c-boron nitride, pair made of carbon on the boron site and a hydrogen interstitial defect (C(B)–H(i)), trigonal C_3v center, charge q = +1 | HSE06 at r2SCAN's lattice | H-N bond distance at the defect in the 96-site cell with one k-point 1.037 angstrom | H···N distance from the defect's H to the nearest acceptor it faces (96-site supercell, single k-point) 2.035 angstrom | C-H bond distance at the defect in the 96-site cell with one k-point 1.263 angstrom
β-silicon nitride (P63/m), pair made of phosphorus on the silicon site and a hydrogen interstitial defect (P(Si)–H(i)), q = -2, point group C1 | PBEsol at r2SCAN's lattice | d(H–N) at the defect 1.044 angstrom | H...N separation between the hydrogen of the defect and the closest acceptor it points towards 1.938 angstrom
Si2N2O (Cmc21), interstitial H, charge +1, C1 symmetry | r²SCAN | d(H–N) at the defect 1.036 angstrom | H...O separation between the hydrogen of the defect and the closest acceptor it points towards 2.414 angstrom | net integrated spin magnetization 0 μ_B
wurtzite GaN (P63mc), Fe on Ga's site next to interstitial H, charge +1, C3v symmetry | HSE06 at r2SCAN's lattice | d(H–N) at the defect 1.012 angstrom
w-aluminum nitride, pair made of lithium on the aluminum site and a hydrogen interstitial defect (Li(Al)–H(i)), Cs configuration, almost trigonal C3v, q = 0 | PBEsol at r2SCAN's lattice | d(H–N) at the defect 1.027 angstrom | H...N separation between the hydrogen of the defect and the closest acceptor it points towards 2.533 angstrom | d(Li–H) at the defect 1.824 angstrom